Si3≡Si• dangling bond near the HfSiO₄/Si(001) interface, 0.6 Å into the Si from interface 1, the upper (001) face of Si against HfSiO4, total charge 0, reaction: Si• + H2 → Si-H + H
functional: HSE06 + transition-state theory with a kT/h prefactor
remark: one path at one site in one model; the released atom ends up bonded, not free; this method missed its lab check
log10(kf/s⁻¹) with zero-point energy correction at 125 °C: 1.2
log10(kf/s⁻¹) with zero-point energy correction at 400 °C: 6.2

bare (100) face of TiN, reaction [C2H6N]* + Ru(tmm)(CO)3 → [C2H6N]Ru(tmm)(CO)2* + CO (Ru(tmm)(CO)3 = tricarbonyl(trimethylenemethane)ruthenium) at a full inhibitor layer of bis(dimethylamino)dimethylsilane (bound by SiMe2(NMe2)2 → SiC4H12N* + C2H6N*; 1.1 per nm²), 1.78 nm² cell
functional: rev-vdW-DF2//r2SCAN+rVV10
remark: not checked against measurements; its electronic state is in doubt
transition-state energy referenced to the reactants at infinite separation: 1.05 eV
ΔE‡ (from the adsorbed state): 1.64 eV

first transition state in the aqueous cleavage of the B-O bond of B(OH)2-OSi(OH)3 (a cluster model of borosilicate glass) by two HF, 3 further explicit waters, etchant at 1 mol/L, its parts already together, associative path; at this point: B-F forms and H transfer
functional: B3LYP-D4/C-PCM
B(central)–O(leaving) bond length: 1.393 angstrom
absolute value of the imaginary frequency: 310 cm⁻¹
interatomic distance r(B-F) for the developing bond: 1.871 angstrom
∠(incoming group···central atom–leaving group): 100 °

gas-phase fragmentation of the rearranged MnOCl⁺ cation to O⁺ and neutral MnCl
functional: ωB97M-V//ωB97X-D3(BJ)
remark: not checked against measurements; unsure, as CCSD(T) disagrees; a ground state's spin is unsure
0 K dissociation energy: 7.94 eV

[MoO₂Cl₂(OH)(H₂O)]⁻ dissolved in water, distorted octahedral, singlet
functional: B3LYP-D4/C-PCM with no outer waters
shortest bonded Mo–Cl distance: 2.429 angstrom
maximum bond length r_max(Mo–Cl): 2.594 angstrom
shortest bond length from Mo to oxo: 1.700 Å
longest bond length from Mo to oxo: 1.705 Å
molybdenum–hydroxide bond length: 1.927 angstrom
Mo–O(H2O) bond length: 2.435 angstrom

cubic C in No. 227, Ni interstitial, neutral, 1e20 defects/cm³
functional: PBEsol (partly with r2SCAN force constants) + T-matrix and Boltzmann transport
remark: the same calculation in r2SCAN missed its lab check; from a small supercell, whose images affect the defect strongly
reduction in lattice thermal conductivity at 300 K: 84 %
increase in inverse thermal conductivity at 300 K: 2.2 m K/kW

cubic BiPdTe in No. 198, r2SCAN structure
functional: r2SCAN+SOC
remark: without dispersion, so weakly bound layers or chains may lie too far apart
ballistic-limit conductance per cross-sectional area, current crossing the (001) plane: 0.348 ×10¹⁵ S/m²
ballistic-limit conductance per cross-sectional area, current crossing the (110) plane: 0.323 ×10¹⁵ S/m²
ballistic-limit conductance per cross-sectional area, current crossing the (111) plane: 0.325 ×10¹⁵ S/m²

the gas-phase reaction HfCl4 + SiH(NH2)3 → HfHCl3 + SiCl(NH2)3, second reactant: a molecular model of a hydride on nitride; surface modeled: silicon nitride
functional: PW6B95-D3(BJ)//ωB97X-D3(BJ)
remark: not checked against measurements; the pair has a much lower bound form, so the molecule may stay on the site instead
enthalpy change from reactants to products at 298 K: 84.4 kJ/mol

cubic Mo in No. 229, self-supporting film (orientation (111), thickness 0.73 nm), 8 atomic layers, 300 K, current along [10-1]
functional: RPBE on rescaled r2SCAN geometries
remark: not checked against measurements
ballistic Landauer conductance per unit width at μ − EF = -0.2 eV: 7.24 G₀/nm
ballistic Landauer conductance per unit width at μ − EF = -0.1 eV: 7.06 G₀/nm
ballistic Landauer conductance per unit width at μ − EF = +0.1 eV: 4.99 G₀/nm
ballistic Landauer conductance per unit width at μ − EF = +0.2 eV: 5.28 G₀/nm

the gas-phase dissociation SeCl(OMe)⁺ → Se(OMe)⁺ + Cl
functional: ωB97M-V//ωB97X-D3(BJ)
remark: not checked against measurements
0 K dissociation energy: 2.69 eV

diamond cubic Si, Mn at a substitutional site, neutral, 3 unpaired electrons, 1e20 defects/cm³
functional: HSE06 (partly with r2SCAN force constants) + T-matrix and Boltzmann transport
remark: the same calculation in r2SCAN missed its lab check; leaves out scattering by the defect's spin or reorientation; rough, as its electronic state depends on the k-points
avg. phonon-defect scattering rate (ΔIFC only, f = 1 THz): 4.7 ns⁻¹
avg. phonon-defect scattering rate (ΔIFC only, f = 1.5 THz): 66 ns⁻¹
avg. phonon-defect scattering rate (ΔIFC only, f = 2 THz): 680 ns⁻¹
avg. phonon-defect scattering rate (ΔIFC only, f = 3 THz): 270 ns⁻¹
avg. phonon-defect scattering rate (ΔIFC only, f = 4 THz): 170 ns⁻¹
avg. phonon-defect scattering rate (ΔIFC only, f = 6 THz): 130 ns⁻¹

Ti-doped wurtzite GaN with Ti on 12.5% of cation sites and charge-compensating vacancies on 4.17% of cation sites, stress-free, one quasi-random Ga40Ti6N48 cell
functional: HSE06 on r2SCAN+rVV10 geometries
remark: this method missed its lab check
calculated band gap (counting any defect levels): 2.79 eV

gaseous GeMe2I2⁻, doublet, anion of: diiododimethylgermane
functional: ωB97X-D3(BJ)
center–ligand internuclear distance R(Ge–C): 1.979 angstrom
center–ligand internuclear distance R(Ge–I): 2.765 angstrom
C–Ge–C angle: 105 °
C–Ge–I angle: 98 °
I–Ge–I angle: 153 °

gas-phase reaction Hf(iPr)4 → Hf(iPr)3 + iPr
functional: a collision-limit estimate on CCSD(T)//PBE0-D3(BJ)
remark: not checked against measurements
common logarithm of an upper bound on the high-pressure-limit rate constant in s⁻¹ at 200 °C: -13.6
common logarithm of an upper bound on the high-pressure-limit rate constant in s⁻¹ at 300 °C: -7.6
common logarithm of an upper bound on the high-pressure-limit rate constant in s⁻¹ at 400 °C: -3.4

gas-phase dissociation SeMeCl⁺ → SeMe⁺ + Cl
functional: ωB97M-V//ωB97X-D3(BJ)
remark: not checked against measurements
0 K dissociation energy: 2.70 eV

hydroxylated m-HfO₂(1̄11) slab with 2.3 singly coordinated and 2.3 bridge-bonded OH groups per nm² of surface, Hf atom (in C8H21HfN2O; bonded to 2 N and O, and to 2 O of the surface) of the adsorbed product of the step O-Hf(NEt2)3* + H2O → O-Hf(NEt2)2(OH)* + HNEt2 (earlier: Hf(NEt2)4 binds at O-H and loses NEt2 as HNEt2), coverage 0.76 per nm²
functional: r2SCAN ΔSCF on r2SCAN+rVV10 geometries
remark: not checked against measurements; the product may have lower forms; less sure for a transition metal in a compound
core-level Hf 4f7/2 binding-energy shift (relative to Hf bonded to 4 N in gaseous Hf(NEt2)4): 0.84 eV
initial-state part of the Hf 4f7/2 shift (relative to Hf bonded to 4 N in gaseous Hf(NEt2)4): 1.48 eV
final-state (screening) part of the Hf 4f7/2 shift (relative to Hf bonded to 4 N in gaseous Hf(NEt2)4): -0.64 eV

gas-phase dissociative electron attachment e⁻ + Ta(iPr)F4 → Ta(iPr)F3⁻ (rearranged) + F
functional: r2SCAN-D4//ωB97X-D3(BJ)
remark: not checked against measurements
thermochemical threshold Eth(0 K): 5.20 eV

reaction AlH(CH3)2* → Al(CH3)2* + H* on Al-terminated θ-CuAl2(001) precovered with 6.8 CH3 per nm², 1.46 nm² cell
functional: harmonic transition-state theory on RPBE//rev-vdW-DF2
remark: the surface itself rearranges; the layer rearranges into a higher form than its reference, and a lower one may exist; the barrier may be too high, as the path starts above the reactants' lowest state
log10 of the reverse rate coefficient in s⁻¹ per surface site at 300 °C, for unit coverages of the reacting species: 8.5

SiC in F-43m, Sn on Si's site at the extrinsic stacking fault on (111), charge 0
functional: HSE06 on r2SCAN geometries
remark: not checked against measurements
ΔE_seg (site adjacent to the fault plane, nearest position, negative = segregation favored): 0.006 eV
E_seg at the most stable site near the fault, negative for binding: -0.040 eV

amorphous In-Ga-Zn oxide (In:Ga:Zn = 2:2:1), In atom (neighbours O at 2.09, 2.14, 2.17, 2.20 and 2.39 Å; nearest metal Ga at 3.08 Å; 3.12 Å from the defect) at interstitial H (charge +1; as a hydroxyl; nearest metals Ga at 2.5 Å, Ga at 2.5 Å, In at 2.6 Å, Ga at 2.7 Å and In at 3.1 Å)
functional: r²SCAN
remark: such values missed their lab check, which had only other elements; a learned potential made the glass
C_Q(¹¹⁵In): 270 MHz
electric field gradient asymmetry parameter: 0.55

amorphous 3:1:2 indium-gallium-zinc oxide, O atom (bonded to 1 In, 1 Ga and 2 Zn at 1.95 to 2.22 Å), defect-free, quenched sample 3
functional: r2SCAN with semicore states
remark: such values missed their lab check; a learned potential made the glass
¹⁷O quadrupolar coupling constant C_Q: -2.62 MHz

clean Si0.75Ge0.25(001)-2×1, gain peak (mostly the symmetric Si-H stretch of SiH2 bonded to Si) in the infrared difference spectrum (after less before, reacting groups only, field normal to the surface, 20 cm-1 line width) of the step Si2H6(g) → Si2H5* + H* (at the two atoms of one dimer (bare Si and bare Si)), 2.4 nm² cell
functional: r2SCAN+rVV10
remark: not checked against measurements; this method's intensities are noisy on Si and Ge, and weak ones by twofold or more; the product may have lower forms
ΔIIR gained per cell (equal-height single line): 7.1 km/mol

gas-phase dissociative ionization e⁻ + GeCl3(SMe) → GeCl3 + SMe⁺ + 2 e⁻
functional: B2GP-PLYP-D3(BJ)//ωB97X-D3(BJ)
remark: not checked against measurements
thermochemical threshold Eth(0 K): 12.21 eV

amorphous In-Ga-Zn oxide (In:Ga:Zn = 1:3:2), O atom (bonded to 2 Ga and 1 Zn; 3.31 Å from the defect) at an O vacancy holding two H (charge +2; as one H on metal and a hydroxyl; the missing O was bonded to 1 Ga and 3 Zn; nearest metals Ga at 1.7 Å, Zn at 2.1 Å, Zn at 2.2 Å, Zn at 2.7 Å and Ga at 3.0 Å)
functional: r²SCAN
remark: not checked against measurements; a learned potential made the glass; includes a lasting rearrangement of the glass; without the cell's charged background, about 0.2 eV higher per unit of positive charge; with the core hole its sign may differ
O 1s XPS binding energy shift (initial-state approximation) referenced to the mean of all O sites in the defect-free film: -0.54 eV
initial-state ΔBE(O 1s) vs. the same atom without the defect: -0.09 eV